Computed values

Na2CdSi2O6 in Pmn21 by r2SCAN shifted to the HSE06 gap => refractive index at 589 nm (along a) 1.64, refractive index at 589 nm (along b) 1.65, refractive index at 589 nm (along c) 1.65
CuFeO5P in Pnma, No. 62 by r2SCAN+U shifted to the HSE06 gap => refractive index at 589 nm (along a) 1.98, refractive index at 589 nm (along b) 1.94, refractive index at 589 nm (along c) 1.95
LiHgInF6 in P42nm by r2SCAN shifted to the HSE06 gap => refractive index at 589 nm (across c) 1.55, refractive index at 589 nm (along c) 1.58
Zn2Ta2O7 in C2/c by r2SCAN shifted to the HSE06 gap => refractive index at 589 nm (perpendicular to the bc plane) 1.92, refractive index at 589 nm (along c) 1.94, refractive index at 589 nm (along b) 1.99
BiMgSrH in P4/nmm, No. 129 by r2SCAN shifted to the HSE06 gap => refractive index at 589 nm (across c) 3.67, refractive index at 589 nm (along c) 3.84
TeCl in C2/m by r2SCAN+rVV10 shifted to the HSE06 gap => refractive index at 589 nm (at 61° from c) 3.17, refractive index at 589 nm (at 20° from a) 3.94, refractive index at 589 nm (along b) 4.07
Sr2CoTeO6 in P-1 by r2SCAN+U shifted to the HSE06 gap => refractive index at 589 nm (at 30° from c) 1.98, refractive index at 589 nm (at 50° from b) 1.99, refractive index at 589 nm (at 56° from a) 2.00
La3YSe6 in Pnnm by r2SCAN+rVV10 shifted to the HSE06 gap => refractive index at 589 nm (along a) 3.02, refractive index at 589 nm (along b) 3.09, refractive index at 589 nm (along c) 3.04